DFT results

Ga2Se5 (C2/m), (20-1) surface, ending in Se over Se and Ga, from the bulk band edges by HSE06 -> conduction band minimum below the vacuum level 3.91 eV
InCs3P2 (No. 2), (001) face, Cs termination above Cs and P, from the bulk band edges by r²SCAN+rVV10 -> conduction band minimum below the vacuum level 0.87 eV
Bi2LaBaS6 (No. 14), (011) face, S termination above S, from the bulk band edges by HSE06 -> conduction band minimum below the vacuum level 3.89 eV
Sr6Si2O (No. 14), (10-1) face, Sr termination above Sr and Sr, from the bulk band edges by HSE06 -> conduction band minimum below the vacuum level 1.57 eV
Ru3Ti2As2 (No. 160), (01-12) face, As termination above As and 2 Ru, from the bulk band edges by HSE06 -> conduction band minimum below the vacuum level 4.24 eV
AgBaSF (No. 129), (100) face, AgBaSF termination above AgBaSF, from the bulk band edges by r²SCAN -> conduction band minimum below the vacuum level 2.39 eV
Mn2Ba2OSe2F2 (No. 139), (001) face, a half-occupied layer of Se termination above Mn2O, from the bulk band edges by r²SCAN -> conduction band minimum below the vacuum level 4.03 eV
ordered GaAs0.75P0.25 (No. 215), (110) face, Ga2As2 termination above Ga2AsP, from the bulk band edges by r²SCAN -> conduction band minimum below the vacuum level 3.92 eV
Y2Mo4O15 (P21/c), (010) surface, ending in O over O, O, Mo, O and O, from the bulk band edges by HSE06 -> conduction band minimum below the vacuum level 4.97 eV
TiCaF6 (No. 225), (100) face, F termination above CaTiF4, from the bulk band edges by r²SCAN -> conduction band minimum below the vacuum level 4.54 eV
Y2C3N6 (No. 167), (10-11) face, CN2 termination above N, from the bulk band edges by r²SCAN -> conduction band minimum below the vacuum level 2.54 eV
Ca5Ge3O11 (P-1), (001) surface, ending in 2 O over Ca, half a plane of Ca and Ge, from the bulk band edges by r²SCAN -> conduction band minimum below the vacuum level 1.31 eV